Computed values

crystal	functional	remark	activation barrier from the adsorbed reactant [eV]
surface step BHOC(CH3)(CHC(CH3)(O))* → BOC(CH3)(CHC(CH3)(O))* + H* on the Mo(110) surface	rev-vdW-DF2	this method missed its lab check	0.30